Computed values

compound  symmetry  method  result
IrMnRh6  P4/mmm  DFT (r2SCAN)  first-neighbor distance r(Rh–Rh) 2.67 Å; nearest-neighbour Rh–Ir distance 2.68 Å; nearest-neighbour Mn–Rh distance 2.69 Å
CaMg8Cu4  I4/mmm  DFT (r2SCAN)  mean imaginary dielectric constant ε₂ due to interband transitions at wavelengths of 800 to 2500 nm 46
Ir2RhTi4  R-3m  DFT (r2SCAN)  unscreened free-electron (Drude) plasma energy 3.81 eV; lowest plasmon energy ħω_pl 12.59 eV; solar energy absorption of an opaque layer 46 %; visible light transmission (VLT) through a 10 nm film 24 %; spectral width of the hyperbolic regime 0.00 eV; mean imaginary dielectric constant ε₂ due to interband transitions at wavelengths of 800 to 2500 nm 28
C16H20Cl2CuN8O6  P-1  r²SCAN+rVV10  electric field gradient (EFG) V_zz at copper nuclei -14.7 ×10²¹ V/m²; asymmetry parameter η of the Cu EFG tensor 0.33; absolute value of eQV_zz/h at the copper nucleus 78.0 MHz; highest ν_NQR(Cu) 39.7 MHz; electric field gradient (EFG) V_zz at chlorine nuclei 10.2 ×10²¹ V/m²; asymmetry parameter η of the Cl EFG tensor 0.15
TiNb6Au  Amm2  DFT (r2SCAN)  orbital-resolved DOS at E_F for Ti 3d (eV⁻¹ per Ti atom) 0.94; orbital-resolved DOS at E_F for Nb 4d (eV⁻¹ per Nb atom) 0.68; orbital-resolved DOS at E_F for Au 5d (eV⁻¹ per Au atom) 0.11
RbK2In3I6  C2/m  r²SCAN+rVV10  absolute value of eQV_zz/h at the potassium nucleus 0.388 MHz; highest ν_NQR(K) 0.194 MHz
CuHgO4Pb  Imma  r²SCAN+U  calculated band gap with SOC 0.00 eV
CrInTe2  P-3m1  r²SCAN+rVV10  bulk modulus B_0 42 GPa
AlGa3Ti5  P63/mcm  DFT (r2SCAN)  electron occupation of the 3d subshell per titanium atom 3.0; DOS-weighted average of E − E_F over occupied Ti 3d states -1.42 eV; electron occupation of the 4s subshell per gallium atom 1.2; DOS-weighted average of E − E_F over occupied Ga 4s states -6.72 eV; electron occupation of the 4p subshell per gallium atom 2.5; DOS-weighted average of E − E_F over occupied Ga 4p states -2.54 eV
ordered Sr0.5Ca0.5GaSn  P63/mmc  DFT (r2SCAN)  electric field gradient (EFG) V_zz at strontium nuclei 1.47 ×10²¹ V/m²; asymmetry parameter η of the Sr EFG tensor 0.00; absolute value of eQV_zz/h at the strontium nucleus 10.8 MHz; highest ν_NQR(Sr) 1.81 MHz; electric field gradient (EFG) V_zz at calcium nuclei 0.72 ×10²¹ V/m²; asymmetry parameter η of the Ca EFG tensor 0.00
AgAl2La2  C2/m  DFT (r2SCAN)  color coordinate L* 83; a* value -1; CIE b* 1; chroma C* 1
AgAlPdSc  F-43m  DFT (r2SCAN)  orbital-resolved DOS at E_F for Sc 3d (eV⁻¹ per Sc atom) 0.88; orbital-resolved DOS at E_F for Pd 4d (eV⁻¹ per Pd atom) 0.25; orbital-resolved DOS at E_F for Ag 4d (eV⁻¹ per Ag atom) 0.092; orbital-resolved DOS at E_F for Al 3p (eV⁻¹ per Al atom) 0.51
YRhGe3  I4mm  DFT (r2SCAN)  mean Y Bader volume 16.4 Å³; mean Rh Bader volume 20.9 Å³; mean Ge Bader volume 19.0 Å³
Ag2F5Fe  Immm  r²SCAN+U shifted to the HSE06 gap  lowest photon energy with direct absorption coefficient α_dir ≥ 1 μm⁻¹ 3.50 eV; calculated onset energy in excess of the band gap E_g 0.09 eV; lowest photon energy with direct absorption coefficient α_dir ≥ 10 μm⁻¹ 3.65 eV; direct contribution to the absorption coefficient at 589 nm 0.00 per μm; ideal solar conversion efficiency of a 0.5 micron thick PV cell without phonon-assisted absorption 1.3 %
C10H4AgN2S8  Pnnm  r²SCAN+rVV10  cell volume per atom 14.5 A^3/atom
CrVO5  Pnma  r²SCAN+U  absolute value of eQV_zz/h at the vanadium nucleus 2.88 MHz; highest ν_NQR(V) 0.585 MHz